Computed values

4H-silicon carbide, Fe_Si, 4H, Si(h) site, charge state +2, 2 unpaired electrons
functional: hybrid DFT (HSE06)
remark: from a small supercell, whose images affect the defect strongly
Fe–C distance to the 4 nearest C neighbors: 1.91 angstrom
harmonic iron–carbon stretch constant for the 4 closest carbon atoms: 7.7 eV/Å²

the aqueous cleavage of the Cd-Te bond of Cd(OH)(H2O)2-TeH (a cluster model of CdTe) by OH⁻, 3 further explicit waters, etchant at 1 mol/L, hydrolysis
functional: ωB97M-V/SMD//B3LYP-D4
remark: this method missed its lab check; the change with temperature is unreliable; the metal has fewer neighbors than in many solids, so may react far more easily than its film; the metal may hold too few waters; ωB97M-V's barriers on metals are below measured ones
overall free-energy barrier ΔG‡ (80 °C, largest climb from the reactants or any earlier minimum): 55.2 kJ/mol
log10 of the pseudo-first-order Eyring rate constant per bond in s⁻¹ at 80 °C and 1 mol/L etchant: 4.7

bulk CdTe (F-43m) in which 3.12% of the cadmium sites are occupied by lithium (impurity density 4.5×10²⁰ cm⁻³), neutral dopants in a periodic supercell, lattice constants fixed at the undoped r2SCAN+rVV10 values, without SOC
functional: DFT (r2SCAN)
remark: the same calculation in HSE06 missed its lab check
calculated bandgap shift of the undoped host with the same number of holes and a uniform compensating background: 0.014 eV
optical band gap widening (undoped host, same hole concentration, jellium background): 0.261 eV
optical effective mass of the undoped host with the same number of holes in a jellium background: 0.617 mₑ
unscreened ħω_p (undoped host, same hole concentration in jellium): 1.00 eV

a free-standing (0001) film of 2 cation layers cut from wurtzite (P63mc) AlN, 2×2 cell, with 3 × (F⁻ added on the positive face and H⁺ added on the negative face) per 33 Å² cell
functional: r²SCAN+rVV10
remark: not checked against measurements; sensitive to the arrangement of H; the k-mesh can miss a band edge
ionization energy at the positive polar face: 7.06 eV
EA (positive polar face): 3.75 eV
χ (P⁻ surface): 0.67 eV

α-alumina, Zr_Al–Zr_Al pair, charge -1, spin 1/2, about Ci symmetry, nucleus: Al with 6 O at 1.82 to 1.99 Å, 3.24 Å from the atom with the most spin, mean of 2 alike
functional: r²SCAN on HSE06 geometries
remark: the isotropic part lacks core polarization
²⁷Al isotropic hyperfine coupling constant: 21.2 MHz
²⁷Al anisotropic hyperfine constant b (A∥ = a + 2b): 0.41 MHz

near-interfacial As vacancy in the Al2O3/GaAs(001) heterostructure (Ga-terminated substrate), 4.7 Å deep in GaAs, measured from interface 1 (upper cation-terminated (001) face of GaAs against Al2O3), 4 Ga neighbours
functional: TASK
remark: one site in one model; one charge is only metastable; a nearby site is lower; a lower state of another sort isn't counted; the same calculation in HSE06 missed its lab check
defect transition level (+3/+2) above EV of GaAs: -0.20 eV
defect transition level (+3/+1) above EV of GaAs: -0.43 eV

a-SiO2 surface at a coverage of 4.1 OH/nm², band of the torsion of CH3 bonded to C (one mode per cell) at the reacting site after the step O-H* + SiMe3(NEt2) → O-SiMe2(NEt2)* + CH4, 1.5 nm² supercell
functional: DFT (PBEsol)
remark: not checked against measurements; one small patch, and a learned potential made the glass; the product may have lower forms; less sure, as it couples to atoms that were held
infrared intensity per cell for polarization perpendicular to the surface: 0.7 km/mol

intermediate in the aqueous cleavage of the Si-N bond of Si(OH)-NH at a corner of the cage Si4(NH)6, whose other corners bear H (a cluster model of silicon nitride) by F⁻, 3 further explicit waters, etchant at 1 mol/L, associative path; at this point: adduct
functional: B3LYP-D4/C-PCM
d(Si–N) for the bond to the leaving group: 1.857 angstrom
length of the new Si-F bond: 1.845 angstrom
entering group–reaction centre–leaving group bond angle: 176 deg